- Li7TaO6 in R3, No. 146, tungsten replacing tantalum, under the most favorable growth conditions for the defect: r2SCAN with HSE06 band edges defect formation energy ΔHD,q (q = +1, EF = EV) -3.13 eV, defect formation energy ΔHD,q (q = 0, EF = EV) 0.89 eV, defect formation energy ΔHD,q (q = -1, EF = EV) 5.76 eV, defect formation energy ΔHD,q (q = -2, EF = EV) 11.69 eV
- MoCrMn in Imma: r2SCAN with spin–orbit coupling magnetocrystalline anisotropy energy per unit volume 2.13 MJ/m³, E_MCA 0.26 meV per magnetic atom, anisotropy field 11 T, magnetic hardness parameter 3.45, theoretical (BH)_max 45 kJ/m³
- LaIr3Al2 in P6/mmm, No. 191, iridium-193 Mössbauer spectra: r²SCAN quadrupole splitting (QS) at the Ir site -3.39 mm/s, electric field gradient Vzz at Ir -19.4 ×10²¹ V/m², asymmetry parameter of the electric field gradient at Ir 0.92
- Pb2AuNpO8 in C2/m, 197Au Mössbauer spectrum: r²SCAN quadrupole splitting (QS) at the Au site -0.74 mm/s, electric field gradient Vzz at Au -6.68 ×10²¹ V/m², asymmetry parameter of the electric field gradient at Au 0.49
- VCr2Mn in I4/mmm: r²SCAN (remark: may be wrong, to judge by measurements) magnetic Curie temperature 3140 K, MFA critical temperature Tc 4200 K, Weiss constant θ -6730 K, width of the magnon spectrum 968 meV
- Sn3W(PO4)6 in R3, at 300 K: r²SCAN frequency at which the normalised accumulated lattice thermal conductivity reaches 90% 187 1/cm
- Mn2NiGa martensite in I-4m2, No. 119: r²SCAN modulus of hydrostatic compression 58.2 GPa
- Mg4CdSe5 in P3m1, holes: HSE06 with spin–orbit coupling S at carrier concentration 1e+18 cm⁻³ and T = 600 K 490 uV/K, S at carrier concentration 1e+19 cm⁻³ and T = 600 K 297 uV/K, S at carrier concentration 1e+20 cm⁻³ and T = 600 K 146 uV/K, S at carrier concentration 1e+21 cm⁻³ and T = 600 K 51 uV/K
- CaB2C2 in I4/mcm, No. 140, gadolinium replacing calcium, under the most favorable growth conditions for the defect: r2SCAN with HSE06 band edges (remark: further charges may be stable; Its formation energy is below zero at every Fermi level, so either the crystal takes up this defect in bulk, or a competing phase that would limit it isn't listed) formation energy (EF = Eg/2) -0.60 eV
- Mg2Ir2Si in P4/mbm: r²SCAN absolute value of the nuclear quadrupole coupling constant of iridium 210 MHz, frequency of the uppermost Ir NQR line 105 MHz
- TbPtGe in Pnma, No. 62: r²SCAN electric field gradient Vzz at Pt 15.0 ×10²¹ V/m², asymmetry parameter of the electric field gradient at Pt 0.31
- Cu2CrTe4 in I-42m, No. 121: r2SCAN with spin–orbit coupling orbital contribution to the Te magnetic moment with spins oriented along the c axis 0.025 Bohr magnetons, orbital contribution to the Cu magnetic moment with spins oriented along the a axis 0.002 Bohr magnetons, orbital contribution to the Te magnetic moment with spins oriented along the a axis 0.023 Bohr magnetons
- La2Pd4AuSb3 in P-4m2, No. 115: r²SCAN electric field gradient Vzz at La -0.36 ×10²¹ V/m², absolute value of the nuclear quadrupole coupling constant of lanthanum 1.81 MHz, frequency of the uppermost La NQR line 0.348 MHz, electric field gradient Vzz at Au 16.0 ×10²¹ V/m², asymmetry parameter of the electric field gradient at Au 0.00
- CaP7 in P21/c: r2SCAN with spin–orbit coupling (remark: The undoped crystal's own electrons and holes change the coefficient by 10 μV/K or more up to 10¹⁸ per cm³ at 900 K, and the second set's often at heavier doping and lower temperature too. Those values hang on the gap, and on giving electrons and holes the same relaxation time. r2SCAN usually makes a gap too narrow. HSE06 gives these bands a gap of 1.62 eV) intrinsic thermopower along the most conductive direction at 600 K -148 uV/K
- TiP3TeO12 in R3c, No. 161: r²SCAN shear modulus 38.0 GPa, Young's modulus (Y) 98.5 GPa, negative ratio of transverse to axial strain 0.30, modulus of hydrostatic compression 54.6 GPa, universal anisotropic index 4.4
- Hg5Te4Se in R3m, No. 160, conduction electrons: HSE06 with spin–orbit coupling peak thermoelectric power factor per relaxation time at 300 K 1.6 ×10¹⁰ W/(m K² s), peak thermoelectric power factor per relaxation time at 600 K 3.2 ×10¹⁰ W/(m K² s), peak thermoelectric power factor per relaxation time at 900 K 4.8 ×10¹⁰ W/(m K² s)